[the study of adsorption in HSE06+D4 (starting from r2SCAN's structures)] strontium zirconium trioxide(0001) surface in R-3: E_ads(F) from HSE06+D4 = 1.42 eV
[the study of adsorption in HSE06+D4 (starting from r2SCAN's structures)] rock-salt burnt lime(1 0 0) surface: E_ads(F) from HSE06+D4 = 1.12 eV
[the study of adsorption in HSE06+D4 (starting from r2SCAN's structures)] Y2Ca6O9(0001) surface in P-3m1: E_ads(F) from HSE06+D4 = 2.28 eV
[the study of adsorption in HSE06+D4 (starting from r2SCAN's structures)] BaAl2ZrO6 in C2/c, (001) surface: E_ads(F) from HSE06+D4 = 2.39 eV
[the study of adsorption in HSE06+D4 (starting from r2SCAN's structures)] ordered Hf0.25Zr0.75O2(1 1 1) surface in P-42m (remark: on one of two sides that nearly tie): E_ads(F) from HSE06+D4 = 0.82 eV
[the study of adsorption in HSE06+D4 (starting from r2SCAN's structures)] Hf2Ba3O7(0 0 1) surface in I4/mmm: E_ads(F) from HSE06+D4 = 0.89 eV
[the study of adsorption in HSE06+D4 (starting from r2SCAN's structures)] ThZrO4 in P2/c, (010) surface: E_ads(F) from HSE06+D4 = 1.31 eV